Computed values

Q: What does r²SCAN+D3(BJ) give for Sc2O2IBr (C2/m)?
A: The mean separation ⟨d⟩ between iodine and its 2 closest neighbors is 2.891 Å and the mean separation ⟨d⟩ between bromine and its 2 closest neighbors is 3.062 Å.

Q: What does r2SCAN give for Fr2LuAgI3Br3 (Fmm2)?
A: The mean separation ⟨d⟩ between iodine and its 2 closest neighbors is 2.984 Å.

Task: estimate the r²SCAN+D3(BJ) result for N4IBr3Cl4 (P-1).
Answer: mean separation ⟨d⟩ between iodine and its 2 closest neighbors 2.556 Å

Task: estimate the HSE06+D3 result for ScBr2I (C2/m).
Answer: mean separation ⟨d⟩ between iodine and its 2 closest neighbors 2.878 Å

Task: estimate the HSE06+D3 result for HfRuIBr5 (Cm).
Answer: mean separation ⟨d⟩ between iodine and its 2 closest neighbors 2.756 Å and mean separation ⟨d⟩ between bromine and its 2 closest neighbors 2.570 Å

Q: What does r2SCAN give for β-platinum diiodide?
A: The mean separation ⟨d⟩ between iodine and its 2 closest neighbors is 2.622 Å.

Q: What does HSE06+D3 give for HfRuI2Br4 (C2/m)?
A: The mean separation ⟨d⟩ between iodine and its 2 closest neighbors is 2.763 Å and the mean separation ⟨d⟩ between bromine and its 2 closest neighbors is 2.569 Å.

Task: estimate the HSE06+D3 result for YClI2 (C2/m).
Answer: mean separation ⟨d⟩ between iodine and its 2 closest neighbors 3.024 Å

Task: estimate the HSE06+D3 result for Y2Cl2IBr3 (P1).
Answer: mean separation ⟨d⟩ between iodine and its 2 closest neighbors 3.015 Å

Task: estimate the HSE06 result for K4IBrCl2F4 (Amm2).
Answer: mean separation ⟨d⟩ between iodine and its 2 closest neighbors 2.373 Å